Within PBEsol, with HSE06's band energies, ZnPtS2 [P42/mmc] (carriers: both) is found to have a best-axis electron mobility from a full-matrix-element calculation of 300 cm2/V·s, an in-plane (basal) mobility of electrons in a uniaxial crystal of 250 cm2/V·s, a mobility of electrons along the unique axis c of a uniaxial crystal of 300 cm2/V·s, an electron mobility weighted by the density-of-states effective mass to the power 3/2 of 230 cm2/V·s, an electron transport relaxation time τe of 56 fs and a magnitude of the Seebeck coefficient at an electron concentration of 10¹⁸ cm⁻³ in that model of 440 μV/K.